DFT results

| crystal | symmetry | case | method | remark | E_f [eV] |
|---|---|---|---|---|---|
| GeSiO4 | C2221 | neutral Ge interstitial, 24-atom cell, from the pure elements | vdW-DF-cx | doubtful: it includes the strain energy of another functional's geometry | 2.9 |